DFT results

| compound | symmetry | system | method | remark | result |
|---|---|---|---|---|---|
| Ti3CN | P3112 | - | DFT (r2SCAN) | - | area-averaged γ of the equilibrium crystal shape (ECS) 2.02 J/m²; percentage of total facet area from the dominant form in the equilibrium morphology 96 %; sphericity of the Wulff shape 0.82; nanoparticle formation energy (size 5 nm) -1.110 eV/atom |
| Hf2CO2 | P-3m1 | - | r2SCAN+rVV10 | - | heat of formation -2.61 eV/atom |
| CsTaW3Te2S6 | P-6m2 | - | r2SCAN+rVV10 | - | calculated band gap 1.26 eV |
| Ti14W4B4C17 | R-3m | - | DFT (r2SCAN) | - | calculated band gap 0.00 eV |
| Sr4Ca3PbS8 | R-3m | - | the study of doping limits (r2SCAN+rVV10, against HSE06's band edges) | - | p-type doping limit above the VBM -0.57 eV; n-type Fermi-level pinning position below the conduction band edge 0.68 eV |
| CoSiTe | P21/c | (100) surface, no spin | r2SCAN+rVV10 | - | VBM depth below vacuum 5.06 eV |
| K5Au3Hf4O12 | P-62m | - | hybrid DFT (HSE06) | - | calculated band gap 2.80 eV |
| AgHF2(001) surface | P4/mbm | - | DFT (r2SCAN) | - | surface formation energy 0.27 J/m² |
| Sc3ZrCo2Ga2 | Pn-3m | (110) surface | DFT (r2SCAN) | on the Sc2CoGa side of (110), C next to Sc, H to Co, Sc and Zr | adsorption energy ΔE_ads of CH4 dissociated into neighboring fragments, calculated with r2SCAN -0.77 eV |
| Li3SiSe4 | P-1 | - | r2SCAN+rVV10 | - | net spin moment 0.00 μB/atom |
| La4FeIr5 | C2/m | - | DFT (r2SCAN) | - | max. atomic moment 3.02 μ_B; magnetic polarization J 0.00 T; Fermi-level spin polarization magnitude 0.00 %; energy of the lowest non-ferromagnetic order relative to the ferromagnetic state -13 meV per magnetic atom |
| BaIrAs3 | I4mm | - | DFT (r2SCAN) | - | net spin moment 0.00 μB/atom |
| LiCuCdGeS4 | Pna21 | - | DFT (r2SCAN) | - | calculated band gap 1.26 eV |
| CoNi2 | P-3m1 | - | DFT (r2SCAN) | - | density 9.22 g cm⁻³; energy relative to the most stable decomposition products 22 meV atom⁻¹; atomization energy per atom 4.67 eV/atom; total density of states (TDOS) at EF 1.02 per eV per atom |
| Co3CuGa4 | R3 | - | hybrid DFT (HSE06) | - | calculated band gap 0.00 eV |
| Mn2Fe2Rh5Hg3 | Pmm2 | - | DFT (r2SCAN) | - | heat of formation -0.21 eV/atom |
| Cu6WSiSe8 | F-43m | - | hybrid DFT (HSE06) | - | calculated band gap 1.69 eV |
| Rb2OsO5 | Pnma | - | DFT (r2SCAN) | - | particle flatness (Wulff model) 1.29; elongation of the Wulff polyhedron 1.08; sphericity of the Wulff shape 0.93; nanoparticle formation energy (size 5 nm) -1.455 eV/atom |
| ZrRh2SnSb2 | P-42m | - | r2SCAN+rVV10 | - | atomic volume 20.3 Å^3/atom |
| HgZn34PtTe36 | Pmm2 | - | DFT (r2SCAN) | - | heat of formation -0.53 eV/atom |
| La2Ti3O9 | C2/m | - | r2SCAN+rVV10 | - | bulk modulus B 206 GPa |
| KLiCu2Si4O10F2 | C2/m | - | r2SCAN+U | - | atomic volume 11.9 Å^3/atom |
| Ag7Ga6Te13 | C2221 | - | DFT (r2SCAN) | - | heat of formation -0.31 eV/atom |
| Ag10Te | Cmcm | - | r2SCAN+rVV10 | - | net spin moment 0.00 μB/atom |
| Ca2TbAu2As2 | R-3m | - | DFT (r2SCAN) | - | density 7.20 g cm⁻³; energy relative to the most stable decomposition products 163 meV atom⁻¹; total density of states (TDOS) at EF 0.31 per eV per atom |
| YCu3Ga2Rh2O12 | Pn-3 | - | DFT (r2SCAN) | - | bulk modulus B 233 GPa |
| NbO(PO4) | P4/n | (001) surface plane | band alignment in G0W0 (on r2SCAN's bands) | - | ionization energy (G0W0) 10.64 eV; depth of the G0W0 conduction band minimum below the vacuum level at the most stable surface 5.04 eV |
| SrSc6Hf7N14 | R-3 | - | DFT (r2SCAN) | - | density 9.01 g cm⁻³; energy relative to the most stable decomposition products 48 meV atom⁻¹; atomization energy per atom 6.90 eV/atom; total density of states (TDOS) at EF 0.21 per eV per atom |
| Co2TiO3(TeO3) | P-3 | - | r2SCAN+U+rVV10 | - | exfoliation energy normalised by in-plane area 19.5 meV/Å^2 |
| In8Ga6AlMoF32 | C2/m | - | DFT (r2SCAN) | the magnetic order is undecided | net spin moment 0.06 μB/atom |
| In2Ti4N3 | R-3m | - | DFT (r2SCAN) | - | energy relative to the most stable decomposition products 31 meV atom⁻¹ |
| Sc3GeN3 | P4/mmm | - | DFT (r2SCAN) | - | net spin moment 0.00 μB/atom |